The etch step *HfCl2 + HCl(g) → *HfCl2-Cl + H (on 1 O) (HCl splitting its H-Cl bond) on chlorinated (-111) surface of monoclinic HfO₂, with 2.3 terminal and 6.9 bridging Cl per nm² (at a site where one Hf atom starts bonded to O at 1.98, O at 2.03, O at 2.06, O at 2.17, O at 2.31, Cl at 2.42, Cl at 2.73 Å, 1.31 nm² cell) was studied in transition-state theory on rev-vdW-DF2//r2SCAN+rVV10 (remark: not checked against measurements; includes the strain of a crowded layer), where its base-10 logarithm of the forward rate per unoccupied site in s⁻¹, from the gas at 1 Torr, 25 °C equals -30.8, its base-10 logarithm of the forward rate per unoccupied site in s⁻¹, from the gas at 1 Torr, 250 °C equals -16.7, its base-10 logarithm of the forward rate per unoccupied site in s⁻¹, from the gas at 1 Torr, 600 °C equals -9.1, its log10 of the rate coefficient in s⁻¹ for crossing the activation barrier from the adsorbed state, 25 °C equals -25.3 and its log10 of the rate coefficient in s⁻¹ for crossing the activation barrier from the adsorbed state, 250 °C equals -9.7.
Within PBE0-D3(BJ)/SMD//B3LYP-D4 with 12 explicit outer waters, the displacement of 2 H₂O from [Mn(H₂O)₆]²⁺(aq) by C₂H₄NO₂⁻(aq) to form [Mn(C₂H₄NO₂)(H₂O)₄]⁺(aq) (ligand, in any protonation state: glycinate) (remark: the same calculation in ωB97M-V/SMD missed its lab check; the method's mean absolute error on like measurements is 2.2 log units) is found to have a log K for binding at 25 °C of 6.2.
Sn_Cd in hawleyite (cadmium monosulfide) was studied in hybrid DFT (HSE06) (remark: a charge may not be stable), where its no-phonon line energy for hole trapping by the defect in charge state +1 equals 1.47 eV, its relaxation energy for hole capture in charge state +1 equals 0.76 eV, its avg. phonon energy (h⁺ capture at q = +1) equals 32 meV, its lower bound on the Huang–Rhys factor S for hole capture in charge state +1 equals 23.6, its classical nonradiative hole-trapping barrier (defect charge +1 before capture) equals 0.17 eV and its photoluminescence peak energy for radiative recombination of a valence-band hole with the defect in charge state +1 equals 0.72 eV.
Within DFT (PBEsol), Zr:HfO₂ in the non-polar Pbcn phase, 75% Zr on cation sites (stress-free, one quasi-random Zr24Hf8O64 cell) is found to have a shortest axis of the pseudocubic unit cell of 4.966 Å, an intermediate pseudocubic lattice parameter of 5.197 Å and a longest pseudocubic lattice constant of 5.684 Å.
Within rev-vdW-DF2, Ag6 cluster adsorbed on monolayer WS₂ (lowest form found, unreacted with the surface) (remark: the same calculation in r2SCAN+rVV10 missed its lab check) is found to have an E_b/n relative to isolated adatoms (positive = attractive) of 1.13 eV, an energy per atom relative to the bulk metal of 1.06 eV, a per-atom atomization energy of the supported cluster, to free atoms and the bare surface of 1.70 eV, a binding energy relative to separate adsorbed clusters of 4 and 2 atoms (positive if bound) of 1.93 eV and a binding energy relative to separate adsorbed clusters of 3 and 3 atoms (positive if bound) of 2.34 eV.
Within HSE06 ΔSCF, a Si atom (bonded to 4 O at 1.59 to 1.61 Å; 6.1 Å into the amorphous SiO2 from the interface) in a stack of SiO₂ on Si₀.₅Ge₀.₅(001) pseudomorphic to Si (remark: atoms' shifts narrowly missed their lab check; one small model of the interface; the alloy is an ordered stand-in; the frozen core made Si's shifts 12% too large in test molecules; includes this model's interface dipole) is found to have a Si 2p core-level shift with respect to the mean binding energy in the Si₀.₅Ge₀.₅ interior of 4.06 eV.
the gas-phase reaction cyclo[C(CH2CH3)(SiH3)CHCHCHCH] → cyclo[CH(CH2CH3)CHCHCHCH] + SiH2 was studied in r2SCAN-D4//PBE0-D3(BJ) (remark: not checked against measurements), where its heat of reaction, ΔH, at 298 K equals 265.6 kJ mol⁻¹.
Pb on Al's site in α-Al2O3 in R-3c was studied in DD-RSH-CAM (remark: spin-orbit coupling matters here, and is left out; a charge may not be stable; the host's gap may be too wide; this method missed its lab check), where its (+/0) CTL above the VBM equals 5.53 eV, its (+/0) CTL below the CBM equals 4.45 eV, its (0/-) CTL above the VBM equals 5.62 eV and its (0/-) CTL below the CBM equals 4.36 eV.